First-principles data

When an isolated sheet of SnSSe is calculated with GGA-PBE (remark: doubtful), the E_vac − E_CBM is 5.39 eV. When an isolated sheet of H2ZnO2 is calculated with GGA-PBEsol, the E_vac − E_CBM is 1.51 eV. We ran PBE0@PBE on an isolated sheet of GaSe and found that its E_vac − E_CBM is 2.97 eV. We ran TPSS on a sheet of W2SSe3 (+1.6% uniaxial strain in its plane, at right angles to a shortest lattice vector) (remark: doubtful) and found that its E_vac − E_CBM is 3.85 eV. When a sheet of Sc2BiSbSe4Te2 (+1% biaxial strain in its plane) is calculated with WC (remark: doubtful), the E_vac − E_CBM is 3.24 eV. When a sheet of MoS2 is calculated with LDA, the E_vac − E_CBM is 4.16 eV. We ran GGA-PBE on an isolated sheet of ScSbSeTe2 (remark: doubtful) and found that its E_vac − E_CBM is 4.97 eV. We ran vdW-DF-cx on an isolated sheet of MoSSe (biaxial in-plane strain ε = +1%) (remark: doubtful) and found that its E_vac − E_CBM is 3.90 eV.